surface reaction MoO2I2(ads) + Zn(ads) → MoO2I(ads) + ZnI(ads) on Mo(110); rev-vdW-DF2 (remark: this method puts whole depositions too far uphill; a bond is so stretched that an adsorbate may be little more than its pieces); reaction energy E_rxn, non-interacting separate adsorbates: -0.10 eV